| crystal | space group | functional | remark | magnetization M [μB/atom] |
|---|---|---|---|---|
| Li2CrTiO4 | Imma | r²SCAN+U | - | 0.25 |
| Br7 Cr3 Te1 | P3m1 | r2SCAN | the magnetic order is undecided | 0.82 |
| Nb3 Te4 | P6₃/m | PBE | - | 0.00 |
| dititanium oxide | R3 | r2SCAN | - | 0.00 |
| lithium metagermanate | C2/m | r2SCAN | - | 0.00 |
| CsNaCu6S4 | R3m | r2SCAN | - | 0.00 |
| wurtzite-derived zinc antimony nitride | - | r2SCAN | - | 0.00 |
| In1 K1 Mn1 S3 | R3m | r2SCAN | - | 0.00 |
| C12 Cu2 Li5 | P-3m1 | PBE | - | 0.00 |
| CsCuHfTe3 | Cmcm | PBE | - | 0.00 |
| B2 Mo1 Ti3 | Amm2 | r2SCAN | - | 0.10 |
| Al1 Fe1 La2 O6 | R-3 | r2SCAN | - | 0.00 |